Within PBEsol, Cr1 Pt1(101) surface (P4/mmm) (6.5 Å thick) (remark: not the ground state; doubtful) is found to have a total magnetic moment per atom of 0.5 Bohr magnetons per atom.
Ti2Ni3Cu3 (R32) was studied in HSE06, where its calculated E_gap equals 0.0 eV.
Ni3Ti-type ZrPd3(0001) surface (16.1 Å thick) was studied in r2SCAN, where its DOS near E_F (about ±0.2 eV) equals 0.171 states/eV per atom.
An O_i× center in Ga1 Ir1 O4 (I4_1md) (supercell size: 24 atoms, reference: pure elements) was studied in MS-PBEl (remark: doubtful: it includes the strain energy of another functional's geometry), where its formation enthalpy equals 3.6 eV.
Gd1 Li1 O2 (Pnma) was studied in r2SCAN, where its total magnetic moment per atom equals 1.8 Bohr magnetons per atom.
Within r2SCAN, B1 N1 Ti2(100) surface (Cmcm) (6.2 Å thick) is found to have a work function Φ of 3.7 eV.
The (001) surface of BaAuGe2 (Cmcm) (8.9 Å film) was studied in PBEsol (remark: doubtful), where its DOS near E_F (about ±0.2 eV) equals 0.521 states/eV per atom.
Within PBEsol, Ag1 Ga1 Mg2 S3 Se1 (Cm) is found to have a ΔH_f of -0.9 eV/atom.
Te6 Ti1 Zr2 (C2/m) was studied in rVV10 (remark: without LO-TO splitting), where its top zone-centre optical mode equals 224 cm-1.
Mg4 Ni1 O5(100) surface (C2/m) (12.8 Å thick) was studied in r2SCAN, where its mean nearest-neighbour (NN) spacing equals 2.006 Å, its slab thickness between the outermost nuclei equals 11.74 Å and its min. internuclear distance equals 1.877 Å.
The (110) surface of Hf2CrIn (P4/mmm) (6.9 Å film) was studied in HSE06 (remark: doubtful), where its total magnetic moment per atom equals 0.5 Bohr magnetons per atom.
Within HSE06, In4 Ti5(110) surface (I4/mmm) (7.1 Å thick) (remark: doubtful: it includes the strain energy of another functional's geometry) is found to have a surface energy of 1.8 J m⁻².
Ca2Pd6Ga (C2/m) was studied in PBEsol, where its DOS near E_F (about ±0.4 eV) equals 0.420 states/eV per atom.
An I_Br× center in a sheet of Ac1 Br1 F1 I1 (36-atom supercell) was studied in vdW-DF2 (remark: doubtful), where its IP equals 6.9 eV.
Within r2SCAN, a La_Y center (10-fold site) in Ge6 Ni1 Y2 (Pm) (1-in-8 replacement) is found to have a DOS near E_F (about ±0.4 eV) of 0.263 states/eV per atom.
CdHg4Te5 (Imm2) was studied in r2SCAN, where its volume equals 35 Å^3/atom.